First-principles data

1. CdPb3S2Se2 (Pmm2): PET-OMAD-S (machine-learned potential) shear modulus (Hill average) 24.20 GPa, Young's modulus (Hill average) 63.35 GPa, Poisson's ratio (Hill average) 0.309, longitudinal speed of sound in a polycrystal 3.355 km/s, transverse speed of sound in a polycrystal 1.764 km/s, elastic Debye temperature 199.5 K
2. CoNiCuSn2 (P3m1), +2% biaxial strain in the (11-20) plane: vdW-DF-cx volume 16.1 Å³ per atom
3. Au2AgSb2Sn (P-4m2): LAK computed band gap 0.00 eV
4. LiSrSb (P4/nmm): HISS+SOC elastic Debye temperature 267.8 K
5. Sr2TiGaN (P4/mmm): LDA formation energy -0.78 eV per atom
6. RbRhO2 (R-3m): SevenNet-0 (machine-learned potential) (remark: without LO-TO splitting) highest zone-center phonon frequency 406 cm⁻¹
7. GaBr2I (C2/m): MGGAC mean electron effective mass 2.80 electron masses
8. Zn5SSe4 (R3m): r2SCAN-L formation energy -0.82 eV per atom
9. inverse Heusler Fe2NiGa, same cell size and shape as Fe2NiSi: r2SCAN (remark: without LO-TO splitting) highest zone-center phonon frequency 300 cm⁻¹
10. Ga2Te5 (C2/m): SevenNet-0+D3(BJ) (machine-learned potential) formation energy -0.22 eV per atom
11. Zr2Pt2Se7Te (P3m1): rVV10 (remark: without LO-TO splitting) highest zone-center phonon frequency 242 cm⁻¹
12. BaMgTe2 (Cmcm): LDA formation energy -1.34 eV per atom
13. XeCl2 (I4/mmm): rVV10 volume 39.6 Å³ per atom
14. Zr5Mo (C2/m): LDA volume 20.3 Å³ per atom
15. Cu2InGaO4 (C2/m): PBEsol bulk modulus 148 GPa
16. BaHBrCl (Pm): r2SCAN+SOC volume 27.2 Å³ per atom